Simulation summary

According to r2SCAN+rVV10, perovskite-type CaTiO₃ in which strontium replaces 4 of the calcium atoms and hafnium replaces 4 of the titanium atoms in 8 formula units (space group P1, single quasi-random configuration, relaxed stress-free cell) (remark: not checked against measurements) has an effective coordination number of Sr of 9.4, a largest displacement of Sr from its ideal site of 0.22 Å, a mean bond length of Ti of 1.946 Å, a shortest bond of Ti of 1.814 Å, an effective coordination number of Ti of 5.4 and a largest displacement of Ti from its ideal site of 0.20 Å.

According to r2SCAN+rVV10, antipolar orthorhombic (Pbca) Hf0.25Zr0.75O2 with Sr on 6.25% of the cation sites and compensating vacancies on 3.12% of the O sites (stress-free, one quasi-random Zr23Hf7Sr2O62 cell) has an effective coordination number of Sr of 6.1, a mean bond length of Sr of 2.466 Å, an effective coordination number of Zr of 6.5, a mean bond length of Zr of 2.140 Å, an effective coordination number of Hf of 6.7 and a mean bond length of Hf of 2.128 Å.

At the r2SCAN+rVV10 level, antipolar orthorhombic (Pbca) Hf0.5Zr0.5O2 with Sr on 6.25% of the cation sites and compensating vacancies on 3.12% of the O sites (clamped to the polar phase's (001) plane at +2% biaxial strain, in its own lowest orientation, one quasi-random Hf15Zr15Sr2O62 cell) shows an effective coordination number of Sr of 6.0, a mean bond length of Sr of 2.477 Å, an effective coordination number of Hf of 6.6, a mean bond length of Hf of 2.133 Å, an effective coordination number of Zr of 6.5 and a mean bond length of Zr of 2.152 Å.

According to r2SCAN+rVV10, strontium-doped Hf₀.₅Zr₀.₅O₂ in the polar Pca2_1 phase, Sr on 3.12% of cation sites with compensating V_O on 1.56% of O sites (polar-phase (001) in-plane lattice, ε_∥ = -1%, this phase in its lowest-energy epitaxial orientation, single quasirandom Zr₁₆Hf₁₅SrO₆₃ supercell) has an effective coordination number of Sr of 6.3, a mean bond length of Sr of 2.432 Å, an effective coordination number of Hf of 6.7, a mean bond length of Hf of 2.121 Å, an effective coordination number of Zr of 6.6 and a mean bond length of Zr of 2.136 Å.